Simulation summary

1. normal spinel MgAl2O4, C_{Mg} center: G0W0@r2SCAN + r2SCAN relaxation energies (remark: the host's gap may be too narrow; not converged with the cell's size; not checked against measurements) transition level above valence band (+2/0) 5.33 eV, transition level above valence band (0/-1) 6.14 eV
2. ordered In0.125Al0.875N (Cm, No. 8), Ir_{Al} center, alloy with ordered site occupancy, 4b crystallographic site with 4 adjacent nitrogen atoms, 1.90 Å away on average: DD-RSH-CAM (remark: spin-orbit coupling matters here, and is left out; less sure for a partly filled d or f shell; a charge may not be stable) transition level above valence band (-2/-3) 5.19 eV, transition level below conduction band (-2/-3) 0.04 eV
3. Hf1 O2 (Pca2_1, No. 29), Pd_{i} center: r2SCAN with HSE06 band edges (remark: a lower state may be missing; less sure for a partly filled d or f shell; the host's gap may be too narrow) transition level above valence band (+2/+1) 2.47 eV, transition level below conduction band (+2/+1) 3.61 eV, transition level above valence band (+1/0) 2.79 eV, transition level below conduction band (+1/0) 3.29 eV, transition level above valence band (0/-2) 4.65 eV, transition level below conduction band (0/-2) 1.43 eV
4. an extra Mg atom in silicon-rich hydrogenated amorphous silicon nitride (SiN:H) with 13% H, mean over cells' lowest sites: DD-PBE0 on r2SCAN geometries (remark: not checked against measurements; the glass is a bond-switching model) transition level above valence band (+2/0) 1.67 eV
5. w-InN, Ta_{i} center: DD-RSH-CAM + a hydrogenic model with r2SCAN's band mass (remark: an unsure finite-size correction; a lower state may be missing; spin-orbit coupling matters here, and is left out; less sure for a partly filled d or f shell; this method missed its lab check) transition level above valence band (+4/+3) 0.60 eV, transition level below conduction band (+4/+3) 0.09 eV, transition level above valence band (+3/+2) 0.63 eV, transition level below conduction band (+3/+2) 0.05 eV, transition level above valence band (+2/+1) 0.66 eV, transition level below conduction band (+2/+1) 0.02 eV
6. α-GaN, Pd_{Ga} center, lowest-energy configuration for each charge state: DD-r2SCAN (remark: not checked against measurements) transition level above valence band (+1/0) 0.71 eV, pressure coefficient of the transition level's height above the valence band (+1/0) 4 meV/GPa, pressure coefficient of the transition level's depth below the conduction band (+1/0) 34 meV/GPa
7. Si-I, (As_{Si} + C_{Si}) complex, lowest-energy configuration for each charge state: r2SCAN meta-GGA (remark: the pair may not be bound) transition level above valence band (+1/0) 0.30 eV, pressure coefficient of the transition level's height above the valence band (+1/0) 30 meV/GPa, pressure coefficient of the transition level's depth below the conduction band (+1/0) -48 meV/GPa
8. 4H-SiC (P6_3mc, No. 186), Co_{Si} center, Si(h) site, total magnetization 4 μ_B (q = -1) and 3 μ_B (q = -2): HSE06 hybrid DFT (remark: the spin is unsure) transition level above valence band (-1/-2) 1.86 eV, transition level below conduction band (-1/-2) 1.28 eV